Calculated properties

With DFT-r2SCAN, we obtain for a (010) slab of LiDyOF2 [#63] a specific surface energy of 0.35 J/m2. Calculations on a (010) slab of Li3Ta8Os3Ir5Sn5Ge3 [#25] with DFT-r2SCAN yield a specific surface energy of 2.26 J/m2. Calculations on a (11-20) slab of TlSbO3 [#160] with r2SCAN+rVV10 yield a specific surface energy of 1.20 J/m2. Calculations on the (11-20) surface of CdSnP2 [R3m] with r2SCAN+rVV10 yield a specific surface energy of 0.68 J/m2. Calculations on a (111) slab of Sr2PtO3 [#40] with r2SCAN+rVV10 (remark: may be polar) yield a specific surface energy of 0.95 J/m2. Calculations on a (110) slab of Ag8PbMg16CdGa6S32 [#1] with DFT-r2SCAN (remark: may be polar) yield a specific surface energy of 0.58 J/m2. With r2SCAN+rVV10, we obtain for a (001) slab of Tl6Cd2Br3Cl7 [#6] (differently terminated) a specific surface energy of 0.24 J/m2. Calculations on a (100) slab of MnW6ReSe16 [#38] with r2SCAN+rVV10 yield a specific surface energy of 0.19 J/m2.